Computed values

We ran HISS on the Cu_Y^× defect in Y3NiCu2Al3 in P31m (calculated in a cell of 27 atoms) and found that its N(E) within ~0.4 eV of EF is 0.518 states/eV per atom.

We ran SCAN+rVV10 on the Fe_Cu defect in chalcopyrite copper aluminum disulfide (site fraction 1/8) and found that its total spin magnetic moment of the cell is 3 μB and its largest atomic spin magnetic moment is 2.659 μB.

When the (100) surface of ordered Cd0.4Hg0.4Zn0.2Se in I-4m2 (4.2 Å thick film) is calculated with r2SCAN+rVV10, the ionisation energy is 5.64 eV.

We ran HSE on HfNi5 in F-43m and found that its calculated energy band gap is 0.00 eV.

When the (010) surface of ordered Rb0.6Li0.4I in Immm (6.1 Å thick film) is calculated with r²SCAN, the CBM depth below vacuum is 1.47 eV.

When ordered Ag2Si0.75Ge0.25S3 in P1 is calculated with GGA-PBEsol, the electron band mass is 0.22 mₑ.

When CoPtNi6 in P4/mmm is calculated with r²SCAN, the N(E) within ~0.4 eV of EF is 1.091 states/eV per atom, the spin polarization near the Fermi level is -71.04 % and the largest atomic spin magnetic moment is 2.028 μB.

When WSO2 in Cmmm is calculated with GGA-PBEsol, the heat of formation is -1.24 eV/atom.

We ran PBE0 on a neutral Co vacancy in CoZnSnO4 in Imma (28-atom cell) and found that its calculated occupied-unoccupied gap is 2.255 eV, its total spin magnetic moment of the cell is 9 μB and its largest atomic spin magnetic moment is 3.202 μB.

When the Be_Ga defect (site 2 of 2) in monoclinic gallium(III) sulfide (site fraction 1/12) is calculated with DD-r2SCANH (remark: doubtful), the total spin magnetic moment of the cell is 1 μB.

We ran r²SCAN on the Ga_Ge defect in Sn2GeSi9 in P3m1 (site fraction 1/4) and found that its lattice constant a is 3.956 Å, its lattice parameter c is 19.89 Å, its average nearest-neighbor distance at the 4-coordinate dopant site is 2.495 Å and its per-atom volume change ΔV/V0 is -0.119 %.

We ran r²SCAN on the (100) surface of Ga3AlBAs5 in Imm2 (3.8 Å thick film) and found that its CBM depth below vacuum is 3.83 eV.

When the (100) surface of Fr2SnI4 in I4/mmm (12.3 Å thick film) is calculated with PET-MAD-S 1.6+D3(BJ) (machine-learned potential), the surface energy per unit area is 0.18 J/m2.

When a (100) film of V5Mo2 (about 9 Å thick ({332} on the underlying cubic axes)) is calculated with GGA-PBEsol, the work function Φ is 3.89 eV.

We ran r²SCAN on the (110) surface of NaTaN2 in I-42d (11.3 Å film) and found that its calculated energy band gap is 1.27 eV.

When the Ga_Al defect (site 1 of 3) in Ca2MgAu3Al4 in C222 (site fraction 1/12) is calculated with vdW-DF-cx, the N(E) within ~0.4 eV of EF is 0.490 states/eV per atom.